DFT results

Crystal	Symmetry	Case	Functional	Remark	Result
Pb_Mo in free-standing monolayer 2H-MoS2	-	-	r2SCAN+rVV10 + spin-orbit coupling	such values missed their lab check	charge-state transition level (2-/-) referenced to the VBM 1.85 eV; charge-state transition level (2-/-) under the CBM -0.12 eV; ε(-1/-2) vs. vacuum -4.27 eV
wurtzite ZnO	-	N_{O}-Vac_{Zn}, spin state with total moment 1 μB for defect charge +2 and 2 μB for defect charge +1	hybrid DFT (HSE06)	one charge is never the lowest (negative U); the same atoms are lower as another defect; it has rearranged away from the named sites	charge-state transition level (+/2+) referenced to the VBM 1.49 eV; charge-state transition level (+/2+) under the CBM 1.06 eV
BiSbTe3	P2/m, monoclinic	Pd_{Bi} defect, ordered alloy	r2SCAN+rVV10 with HSE06 band edges	an unsure finite-size correction; spin-orbit coupling matters here, and is left out; less sure for a partly filled d or f shell; may be too deep; only probably shallow; this method missed its lab check	charge-state transition level (-/0) referenced to the VBM 0.08 eV; charge-state transition level (-/0) under the CBM 0.52 eV
diamond-cubic Ge	Fd-3m	As on Ge's site next to a vacancy of Ge, net spin 0 μB at charge -1 and 1 μB at charge -2	hybrid DFT (HSE06)	the spin is unsure; depends on the cell's size	charge-state transition level (2-/-) referenced to the VBM 0.40 eV; charge-state transition level (2-/-) under the CBM 0.39 eV
diamond (C)	-	As_{C}-Vac_{C}, spin state with total moment 1 μB for defect charge 0 and 0 μB for defect charge -1	HISS	this method missed its lab check	charge-state transition level (-/0) referenced to the VBM 1.54 eV; charge-state transition level (-/0) under the CBM 4.48 eV
an extra Ti atom in amorphous SiOₓ with x = 1.5	-	mean over cells' lowest sites	DD-PBE0 on r2SCAN geometries	not checked against measurements; the glass is a bond-switching model; charge or spin leaves the guest in some cells	charge-state transition level (+/2+) referenced to the VBM 2.52 eV; charge-state transition level (0/+) referenced to the VBM 3.04 eV
diamond cubic Si	Fd-3m	As on Si's site next to Zn on Si's site, net spin 1 μB at charge 0 and 0 μB at charge -1	DD-r2SCAN	-	charge-state transition level (-/0) referenced to the VBM 0.32 eV; charge-state transition level (-/0) under the CBM 0.83 eV
an adatom of Cl on free-standing monolayer WS2 (2H) under 2% biaxial tension	-	-	dielectric-dependent range-separated hybrid r2SCAN	such values missed their lab check	charge-state transition level (0/+) referenced to the VBM 0.43 eV; charge-state transition level (0/+) under the CBM 1.99 eV; ε(+1/0) vs. vacuum -5.89 eV; charge-state transition level (-/0) referenced to the VBM 1.49 eV; charge-state transition level (-/0) under the CBM 0.93 eV; ε(0/-1) vs. vacuum -4.83 eV